Calculated properties

1. GeO2/Ge(001), Ge atom (bonded to 3 O at 1.78 to 1.84 Å and 1 Ge at 2.62 Å; 1.6 Å from the defect's centre; 3.9 Å into the amorphous GeO2 from the interface) at an O vacancy (charge 0; 2.6 Å into the amorphous GeO2 from the interface) in a stack: HSE06 (remark: one small model of the interface) ground-state intrinsic atomic orbital (IAO) charge on the germanium atom 1.28 e
2. SiO2 on Si0.75Ge0.25(001) strained to Si, Ge atom (bonded to 4 Si at 2.41 to 2.70 Å; 2.1 Å from the defect's centre; 7.4 Å into the Si0.75Ge0.25 from the interface) at a Ge vacancy (charge -2; 6.3 Å into the Si0.75Ge0.25 from the interface) in a stack: HSE06 (remark: one small model of the interface; the alloy is an ordered stand-in) ground-state intrinsic atomic orbital (IAO) charge on the germanium atom -0.20 e
3. Al2SiO5-covered GaN(0001), added Ge atom (bonded to 3 N at 1.80 to 1.81 Å; 1.3 Å into the GaN from the interface at the Ga face (0001) of GaN) at a Ga dangling bond (backed by three N) with Ge in place of the Ga (charge +2; 1.3 Å into the GaN from the interface at the Ga face (0001) of GaN) in a stack: HSE06 (remark: one small model of the interface) ground-state intrinsic atomic orbital (IAO) charge on the germanium atom 1.33 e
4. SiO2/relaxed Si0.25Ge0.75(001), Ge atom (bonded to 1 F at 1.75 Å, 1 Si at 2.45 Å and 2 Ge at 2.47 to 2.50 Å; bonded to the added F; 0.5 Å into the Si0.25Ge0.75 from the interface) at a Ge dangling bond (backed by two Ge and one Si) with added F (charge 0; 0.2 Å into the amorphous SiO2 from the interface) in a stack: HSE06 (remark: one small model of the interface; the alloy is an ordered stand-in) ground-state intrinsic atomic orbital (IAO) charge on the germanium atom 0.47 e